PBE+rVV10L predicts that KMgN2Sc (P-4m2) (+2.4% uniaxial strain along [001], other dimensions held) has a softest optical mode frequency at q = 0 (negative if unstable) of 48.27 1/cm. SevenNet-0+D3(BJ) (machine-learned potential) gives BaClF (F-43m) (at 4 GPa) (remark: without LO-TO splitting) a highest phonon wavenumber at q = 0 (without LO–TO splitting) of 220 1/cm.